{"compound": "WHf2SiO8", "space_group": "P3m1", "method": "rev-vdW-DF2", "theoretical density [g/cm³]": 3.751, "⟨dNN⟩ [Å]": 1.785, "lattice constant a [Å]": 5.907, "lattice constant c [Å]": 10.21, "mean radius of the first coordination shell around the hafnium site [Å]": 1.945}